DFT results

Compound	System	Theory	Result
α-cristobalite SiO2(101) with 4.9 Si-CH3 per nm²	etch step (*O)3Si(CH3) + HF(g) + NH3(g) → (*O)3SiF + CH4(g) + NH3(g) (HF replacing CH3, with NH3 as the proton's relay), 1.63 nm² cell	r²SCAN+rVV10	length of the new silicon–fluorine bond in the reaction product 1.58 Å
Si(110), with one H on each top Si atom	etch step (*Si)(*SiH)2Si(OCH3) + HF(g) → (*Si)(*SiH)SiF(OCH3) + *SiH2 (HF breaking the Si-Si chain bond), 1.25 nm² cell	r²SCAN+rVV10	length of the new silicon–fluorine bond in the reaction product 1.63 Å; length of the new silicon–hydrogen bond in the reaction product 1.50 Å